{"formula": "Si–Si bond scission by HF2⁻ in water for the silicon model cluster SiF3–SiH2SiH3", "case": "3 additional explicit H₂O, etchant at 1 mol L⁻¹, associative reaction path", "xc": "LC-ωPBE-D3(BJ)/SMD//B3LYP-D4", "remark": "this method missed its lab check", "Gibbs energy of the reactant complex relative to the separated reactants (25 °C) [kJ/mol]": 24.6, "Gibbs energy of the first intermediate relative to the separated reactants (adduct, 25 °C) [kJ/mol]": -12.5, "Gibbs energy of the second transition state relative to the separated reactants (Si-F forms and H transfer, 25 °C) [kJ/mol]": 13.1, "Gibbs energy of the second intermediate relative to the separated reactants (adduct, 25 °C) [kJ/mol]": -0.7, "Gibbs energy of the third transition state relative to the separated reactants (Si-Si breaks and H transfer, 25 °C) [kJ/mol]": 62.0, "Gibbs energy of the product complex relative to the separated reactants (25 °C) [kJ/mol]": -134.2}
{"formula": "aqueous oxidation of the Si-As bond of SiH2(OH)-AsH2 (a cluster model of arsenic-doped silicon) by H2O2 with NH3", "case": "stepwise oxidation mechanism, with 3 additional explicit waters, etchant as a preformed complex at 1 M", "xc": "ωB97M-V/C-PCM//B3LYP-D4", "remark": "this method missed its lab check", "Gibbs energy of the reactant complex relative to the separated reactants (25 °C) [kJ/mol]": 24.0, "Gibbs energy of the first transition state relative to the separated reactants (Si-O forms and H transfer, 25 °C) [kJ/mol]": 49.2, "Gibbs energy of the intermediate relative to the separated reactants (adduct, 25 °C) [kJ/mol]": 27.8, "Gibbs energy of the second transition state relative to the separated reactants (As-O forms, Si-As breaks, O-O breaks and H transfer, 25 °C) [kJ/mol]": 57.7, "Gibbs energy of the product complex relative to the separated reactants (25 °C) [kJ/mol]": -361.2}
{"formula": "the aqueous cleavage of the Si-O bond of Si(OH)2F-OSiH3 (a cluster model of SiO2) by HF with acetic acid", "case": "3 further explicit waters, etchant at 1 mol/L, its parts already together, associative path", "xc": "LC-ωPBE-D3(BJ)/SMD//B3LYP-D4", "remark": "this method missed its lab check", "Gibbs energy of the reactant complex relative to the separated reactants (25 °C) [kJ/mol]": 10.6}
{"formula": "aqueous cleavage of the Ti-N bond of Ti(OH)3-NHTi(OH)3 (a cluster model of the oxidised surface of a nitride of Ti) by HF2⁻ with NH4⁺", "case": "reactants plus 3 explicit H2O, preformed etchant complex conc. 1 M, incoming group attaches to the metal first", "xc": "PBE0-D3(BJ)/SMD//B3LYP-D4", "remark": "this method missed its lab check; includes the metal's uptake of water; the metal may hold too few waters; forms with a further bridge, which can be much lower, were left out", "Gibbs energy of the reactant complex relative to the separated reactants (25 °C) [kJ/mol]": -15.6, "Gibbs energy of the first transition state relative to the separated reactants (Ti-F forms, 25 °C) [kJ/mol]": -0.1, "Gibbs energy of the first intermediate relative to the separated reactants (with the bond whole and a new group other than water on the metal, 25 °C) [kJ/mol]": -52.9, "Gibbs energy of the second transition state relative to the separated reactants (Ti-F forms, 25 °C) [kJ/mol]": -27.6, "Gibbs energy of the second intermediate relative to the separated reactants (with the bond whole and a new group other than water on the metal, 25 °C) [kJ/mol]": -64.8, "Gibbs energy of the product complex relative to the separated reactants (25 °C) [kJ/mol]": -120.3}
{"formula": "the aqueous cleavage of the Si-Si bond of SiH2F-SiH3 (a cluster model of silicon) by acid hydrolysis with H3O⁺", "case": "3 further explicit waters, etchant at 1 mol/L, associative path", "xc": "LC-ωPBE-D3(BJ)/SMD//B3LYP-D4", "remark": "this method missed its lab check; probably too high, as the hydronium must stay beside the bond", "Gibbs energy of the reactant complex relative to the separated reactants (25 °C) [kJ/mol]": 34.1, "Gibbs energy of the intermediate relative to the separated reactants (adduct, 25 °C) [kJ/mol]": 51.4, "Gibbs energy of the second transition state relative to the separated reactants (Si-Si breaks and 2 H transfers, 25 °C) [kJ/mol]": 164.0, "Gibbs energy of the product complex relative to the separated reactants (25 °C) [kJ/mol]": -51.6}
{"formula": "HF-mediated Ge–O cleavage of Ge(OH)3-OSiH3 in water (cluster model for the oxide of SiGe)", "case": "2 additional explicit H₂O, etchant at 1 mol L⁻¹, associative reaction path", "xc": "PBE0-D3(BJ)/SMD//B3LYP-D4", "remark": "this method missed its lab check", "Gibbs energy of the reactant complex relative to the separated reactants (25 °C) [kJ/mol]": 20.3, "Gibbs energy of the first transition state relative to the separated reactants (Ge-F forms and H transfer, 25 °C) [kJ/mol]": 36.6, "Gibbs energy of the first intermediate relative to the separated reactants (adduct, 25 °C) [kJ/mol]": 30.7, "Gibbs energy of the second intermediate relative to the separated reactants (adduct, 25 °C) [kJ/mol]": 26.2, "Gibbs energy of the third transition state relative to the separated reactants (Ge-O breaks, 25 °C) [kJ/mol]": 31.1, "Gibbs energy of the product complex relative to the separated reactants (25 °C) [kJ/mol]": 20.0}
{"formula": "splitting of the silicon model compound SiH(SiH3)2-SiH3 at the Si-Si bond by the F⁻ anion in water", "case": "1 extra explicit H2O, 1 M etchant, associative mechanism", "xc": "DLPNO-CCSD(T)/CBS//B3LYP-D4 plus ωB97M-V/SMD solvation", "remark": "this method missed its lab check; with so few waters the separated reactants lie too high, so the etchant seems too reactive", "Gibbs energy of the reactant complex relative to the separated reactants (25 °C) [kJ/mol]": 23.6, "Gibbs energy of the first intermediate relative to the separated reactants (adduct, 25 °C) [kJ/mol]": 20.3, "Gibbs energy of the second transition state relative to the separated reactants (Si-Si breaks, 25 °C) [kJ/mol]": 81.6, "Gibbs energy of the second intermediate relative to the separated reactants (with the bond broken and a new group on the center, 25 °C) [kJ/mol]": 68.2, "Gibbs energy of the third transition state relative to the separated reactants (Si-O forms and H transfer, 25 °C) [kJ/mol]": 83.9, "Gibbs energy of the product complex relative to the separated reactants (25 °C) [kJ/mol]": -34.9}
{"formula": "hydrolytic cleavage of the silicon–germanium bond of the SiGe model compound SiF3-Ge(GeH3)3 by H2O in an aqueous medium", "case": "associative mechanism, in pure water, 3 extra water molecules treated explicitly", "xc": "ωB97M-V/SMD//B3LYP-D4", "remark": "this method missed its lab check", "Gibbs energy of the reactant complex relative to the separated reactants (25 °C) [kJ/mol]": 23.4, "Gibbs energy of the first transition state relative to the separated reactants (Si-O forms and H transfer, 25 °C) [kJ/mol]": 54.2, "Gibbs energy of the first intermediate relative to the separated reactants (adduct, 25 °C) [kJ/mol]": 18.4, "Gibbs energy of the second transition state relative to the separated reactants (Si-Ge breaks, 25 °C) [kJ/mol]": 75.2, "Gibbs energy of the second intermediate relative to the separated reactants (with the bond broken and a new group on the center, 25 °C) [kJ/mol]": 57.9, "Gibbs energy of the product complex relative to the separated reactants (25 °C) [kJ/mol]": -60.8}
{"formula": "Si–Ge bond scission in aqueous SiH(OH)2-GeH3, a molecular model of SiGe, by H2O with the aid of H3PO4", "case": "3 additional explicit H₂O, etchant at 1 mol L⁻¹, associative reaction path", "xc": "ωB97M-V/C-PCM//B3LYP-D4", "remark": "this method missed its lab check", "Gibbs energy of the reactant complex relative to the separated reactants (25 °C) [kJ/mol]": 23.7, "Gibbs energy of the first intermediate relative to the separated reactants (adduct, 25 °C) [kJ/mol]": 81.7, "Gibbs energy of the second transition state relative to the separated reactants (Si-Ge breaks, 25 °C) [kJ/mol]": 85.3, "Gibbs energy of the second intermediate relative to the separated reactants (with the bond broken and a new group on the center, 25 °C) [kJ/mol]": 66.7, "Gibbs energy of the product complex relative to the separated reactants (25 °C) [kJ/mol]": -83.2}
{"formula": "aqueous-phase scission of the germanium–oxygen bond in Ge(OH)3-OGe(OH)3 (a molecular model for GeO2) by the OH⁻ ion", "case": "4 additional explicit H₂O, etchant at 1 mol L⁻¹, associative reaction path", "xc": "PBE0-D3(BJ)/SMD//B3LYP-D4", "remark": "this method missed its lab check", "Gibbs energy of the reactant complex relative to the separated reactants (25 °C) [kJ/mol]": -31.0, "Gibbs energy of the first transition state relative to the separated reactants (Ge-O forms and H transfer, 25 °C) [kJ/mol]": -12.2, "Gibbs energy of the intermediate relative to the separated reactants (adduct, 25 °C) [kJ/mol]": -28.1, "Gibbs energy of the second transition state relative to the separated reactants (Ge-O breaks, 25 °C) [kJ/mol]": 1.9, "Gibbs energy of the product complex relative to the separated reactants (25 °C) [kJ/mol]": -29.7}
{"formula": "Si–O bond cleavage in SiF3-OSi(OH)3 (a cluster model of SiO2) by HF in aqueous solution", "case": "2 additional explicit H₂O, etchant at 1 mol L⁻¹, associative reaction path", "xc": "PBE0-D3(BJ)/SMD//B3LYP-D4", "remark": "this method missed its lab check", "Gibbs energy of the reactant complex relative to the separated reactants (25 °C) [kJ/mol]": 16.5, "Gibbs energy of the first transition state relative to the separated reactants (Si-F forms and H transfer, 25 °C) [kJ/mol]": 33.0, "Gibbs energy of the first intermediate relative to the separated reactants (adduct, 25 °C) [kJ/mol]": 3.7, "Gibbs energy of the second transition state relative to the separated reactants (Si-O forms and H transfer, 25 °C) [kJ/mol]": 46.9, "Gibbs energy of the second intermediate relative to the separated reactants (adduct, 25 °C) [kJ/mol]": 18.6, "Gibbs energy of the third transition state relative to the separated reactants (Si-O breaks and H transfer, 25 °C) [kJ/mol]": 31.3}
{"formula": "the aqueous oxidation of the Si-H bond of SiH3-H by H2O2 with NH3", "case": "3 further explicit waters, etchant at 1 mol/L, its parts already together, multistep oxidation", "xc": "ωB97M-V/C-PCM//B3LYP-D4", "remark": "this method missed its lab check", "Gibbs energy of the reactant complex relative to the separated reactants (25 °C) [kJ/mol]": 30.8, "Gibbs energy of the first transition state relative to the separated reactants (Si-O forms, 25 °C) [kJ/mol]": 63.0, "Gibbs energy of the intermediate relative to the separated reactants (adduct, 25 °C) [kJ/mol]": 57.9, "Gibbs energy of the second transition state relative to the separated reactants (H-O forms, Si-H breaks, O-O breaks and H transfer, 25 °C) [kJ/mol]": 114.5, "Gibbs energy of the product complex relative to the separated reactants (25 °C) [kJ/mol]": -390.1}